First-principles data

We ran HSE06 hybrid DFT on the Al$_{\mathrm{Ga}}$ defect in Ga$_3$RuMg$_2$ in R$\bar{3}$m (substituted fraction x = 1/12) and found that its substitution energy is -0.09 eV.